{"formula": "InAlO3", "sg": "R3c", "xc": "DFT (PBEsol)", "mean electron effective mass [electron masses]": 0.28}
{"formula": "InAlN2", "sg": "R3m", "case": "(11-20) surface, 8.3 Å film", "xc": "PET-OMAD-S (machine-learned potential)", "surface energy [J/m²]": 1.52}
{"formula": "Ba2ZrTiO6", "sg": "P4mm", "xc": "DFT (PBEsol)", "mean electron effective mass [electron masses]": 0.61}
{"formula": "SnGe2SiO8", "sg": "Cmm2", "xc": "DFT (PBE)", "computed widest gap near the Fermi level [eV]": 1.399, "computed gap between filled and empty levels [eV]": 1.399}
{"formula": "MgZnSiO4", "sg": "Imma", "case": "Au substitutional on Mg, substituted fraction x = 1/4", "xc": "DFT (PBEsol)", "lattice constant a [Å]": 5.609, "lattice constant b [Å]": 5.766, "lattice constant c [Å]": 8.736, "mean distance from the doped site to its 4 nearest neighbours [Å]": 2.232, "change in volume per atom [%]": 2.256}
{"formula": "Sn2GeSi9", "sg": "Cm", "xc": "PET-OMat-S (machine-learned potential)", "formation energy [eV per atom]": 0.10}
{"formula": "rammelsbergite (NiAs2)", "sg": "Pnnm", "case": "(100) slab, film thickness 7.0 Å", "xc": "DFT (PBE)", "surface energy [J/m²]": 1.23}
{"formula": "SnGe3S2Te2", "sg": "Pm", "xc": "DFT (PBE)", "mean distance from S to its 3 nearest neighbours [Å]": 2.559}
{"formula": "CsAs4F13", "sg": "I-4", "case": "neutral F-site vacancy (site 4 of 4), cell size N_atoms = 36", "xc": "DFT (PBEsol)", "remark": "doubtful", "largest spin moment on one atom [μB]": 0.133}
{"formula": "Li3Mg3Ag2", "sg": "Amm2", "case": "Cd substitutional on Li (site 1 of 2), substituted fraction x = 1/12", "xc": "DFT (PBEsol)", "substitution energy [eV]": -0.18}
{"formula": "TaRu", "sg": "R-3m", "case": "(11-20) slab, film thickness 8.7 Å", "xc": "DFT-LDA", "computed band gap [eV]": 0.00}
{"formula": "Sn2C3Si7", "sg": "Cm", "xc": "DFT (PBE)", "mean distance from C to its 4 nearest neighbours [Å]": 1.859}